DFT results

Ba<sub>2</sub>TiSnO<sub>6</sub> (P4/mmm, #123), under biaxial strain of +1.6% in the (100) plane, other dimensions fixed | PBEsol | mean distance to the nearest neighbour: 2.184 Å | shortest distance from Sn to its first shell of neighbours: 2.034 Å | longest distance from Sn to its first shell of neighbours: 2.140 Å
NdBC (I4mm, #107), same cell size and shape as LaBC | PBEsol | mean distance to the nearest neighbour: 1.795 Å | mean distance from the Nd site to its 10 nearest neighbours: 2.861 Å
rutile SnO2 (P42/mnm), +3.38% shear strain between [100] and [001] | PBEsol | mean distance to the nearest neighbour: 2.060 Å | shortest distance from Sn to its first shell of neighbours: 2.060 Å | longest distance from Sn to its first shell of neighbours: 2.087 Å
TiTaS<sub>2</sub>Te<sub>2</sub>, atomically thin sheet, biaxial strain ε<sub>∥</sub> = -2% | PBEsol | mean distance to the nearest neighbour: 2.525 Å | height between the outermost atoms: 3.857 Å | shortest distance from Ta to its first shell of neighbours: 2.438 Å | longest distance from Ta to its first shell of neighbours: 2.438 Å
ordered ZrSSe<sub>0.5</sub>Te<sub>0.5</sub>, atomically thin sheet, same cell size and shape as Mo<sub>2</sub>S<sub>2</sub>SeTe | PBE | mean distance to the nearest neighbour: 2.590 Å | height between the outermost atoms: 3.887 Å | mean distance from the Zr site to its 6 nearest neighbours: 2.666 Å
Cu<sub>2</sub>PbSnSe<sub>4</sub> (I-4, #82), same cell size and shape as Cu<sub>2</sub>PbGeSe<sub>4</sub> | PBE | mean distance to the nearest neighbour: 2.501 Å | mean distance from the Sn site to its 4 nearest neighbours: 2.606 Å
zinc germanium dinitride (R-3m, #166), under biaxial strain of +1.5% in the (10-10) plane, other dimensions fixed | PBEsol | mean distance to the nearest neighbour: 2.083 Å | shortest distance from N to its first shell of neighbours: 2.031 Å | longest distance from N to its first shell of neighbours: 2.244 Å
ordered Si<sub>0.5</sub>Ge<sub>0.125</sub>Sn<sub>0.375</sub> (P2, #3), under +0.75% shear between [001] and [010] | PBEsol | mean distance to the nearest neighbour: 2.478 Å | shortest distance from Si to its first shell of neighbours: 2.406 Å | longest distance from Si to its first shell of neighbours: 2.595 Å
copper(II) oxide, atomically thin sheet, same cell size and shape as SnO | PBE | mean distance to the nearest neighbour: 1.942 Å | height between the outermost atoms: 0.543 Å | mean distance from the Cu site to its 4 nearest neighbours: 1.942 Å
PbZnSe<sub>2</sub> (R-3m, #166), same cell size and shape as PbZnS<sub>2</sub> | PBEsol | mean distance to the nearest neighbour: 2.654 Å | mean distance from the Se site to its 3 nearest neighbours: 2.571 Å
ordered Na<sub>0.25</sub>Li<sub>1.75</sub>O (Cm, #8), under biaxial strain of +1% in the (010) plane, other dimensions fixed | PBEsol | mean distance to the nearest neighbour: 1.955 Å | shortest distance from O to its first shell of neighbours: 1.876 Å | longest distance from O to its first shell of neighbours: 2.317 Å
MgPbAs<sub>2</sub> (P3m1, #156), same cell size and shape as MgSnAs<sub>2</sub> | r2SCAN | mean distance to the nearest neighbour: 2.585 Å | mean distance from the Pb site to its 4 nearest neighbours: 2.717 Å